First-principles data

formula; space group; system; theory; workfunction [eV]
orthorhombic GaAg₂SbTe₄; Fmm2, No. 42; (1 1 2) slab, outermost layer Te, subsurface Sb; r²SCAN+rVV10; 5.1